Calculated properties

| formula | symmetry | case | theory | remark | result |
|---|---|---|---|---|---|
| N2 O1 Si2 | Cmc21, No. 36 | +3% biaxial (100) strain at constant perpendicular cell length | GGA-PBEsol | - | harmonic mean of the directional hole effective masses 2.179 mₑ; E_strain 21.44 meV atom⁻¹; average in-plane stress (tensile positive) 9.861 GPa |
| TaNbO5 | Pm | +1.5% uniaxial strain along [001] | GGA-PBE | doubtful | harmonic mean of the directional hole effective masses 2.128 mₑ |